Calculations on the (100) Ag2CdSiTe4 surface (I-42m) (6.3 Å slab) with hybrid DFT (HSE06) yield a computed band gap of 2.2 eV.